First-principles data

monoclinic RhTeBr (space group C2/m, monoclinic), 2D slab, 2L / TASK / valence band maximum below the vacuum level 5.28 eV
monoclinic LaCoC<sub>2</sub> (space group Cc, monoclinic), (010)-oriented surface, 5.4 Å slab / r²SCAN+rVV10 / valence band maximum below the vacuum level 2.92 eV
Ca3SnSe4, (110) film, about 12 Å thick ({100} on the underlying cubic axes), with Mg for the outermost Ca / DFT-PBEsol / valence band maximum below the vacuum level 4.71 eV
orthorhombic GaB<sub>4</sub>As<sub>5</sub> (space group Imm2, orthorhombic), (100)-oriented surface, 6.9 Å slab / LAK / valence band maximum below the vacuum level 5.48 eV
orthorhombic barium hafnium sulfide (space group Pnma, orthorhombic), (001)-oriented surface, 6.9 Å slab / hybrid DFT (HSE06) (remark: doubtful: the cells may differ in a second way, such as a distortion that only some of them made, so their differences needn't come from the stated change) / valence band maximum below the vacuum level 6.63 eV
rhombohedral uranyl fluoride (space group R-3m, rhombohedral), 2D slab, 2L / HSE06+D3(BJ) / valence band maximum below the vacuum level 10.30 eV
cubic K<sub>2</sub>Pt (space group Fm-3m, cubic), (311)-oriented surface, 11.3 Å slab / SCAN / valence band maximum below the vacuum level 2.81 eV
A-lanthanum oxide, (10-11)-oriented surface, 11.8 Å slab / hybrid DFT (HSE06) / valence band maximum below the vacuum level 2.83 eV